* methyl-functionalized amorphous SiO2 (model of SiOCH) with 2.8 Si-CH3/nm² and 1.4 OH/nm², reaction O-H* + Si(nPr)Cl3 → O-Si(nPr)Cl2* + HCl (Si(nPr)Cl3 = trichloro(propyl)silane), 1.45 nm² slab cell, gas phase at 10 Pa: transition-state theory on HSE06-D3(BJ)//r2SCAN+rVV10 (remark: r2SCAN+rVV10 missed its lab check on sticking probabilities; one patch of a glass that a learned potential made; the slab may have a lower form) Arrhenius activation energy of the reaction from the adsorbed state (250 °C) 1.13 eV, log10 of the rate constant of the reaction from the adsorbed state in s⁻¹ (250 °C) 0.2, log10 of the reverse rate constant in s⁻¹ (250 °C) -2.2, log10 of the reaction probability per collision (250 °C) -10.5